DFT results

DFT (r2SCAN) gives CaLi2SiO4 [Pmn21] a static ε_r of 8.8.

DFT (r2SCAN) gives GaAgGeSe4 [I-4] a static ε_r of 10.3.

hybrid DFT (HSE06) gives LiSc(CN2)2 [C2/m] a static ε_r of 13.7.

DFT (r2SCAN) gives Cs2TeO3 [P321] a static ε_r of 8.5.

r2SCAN+rVV10 gives NbO4Cl [Pc] a static ε_r of 19.5.

DFT (r2SCAN) gives HoGaO3 [P63cm] a static ε_r of 12.1.

DFT (r2SCAN) predicts that W4Mg3Cs2O16 [I-42d] has a static ε_r of 5.5.

r2SCAN+rVV10 gives Hf3Rb2O7 [P2/m] a static ε_r of 15.3.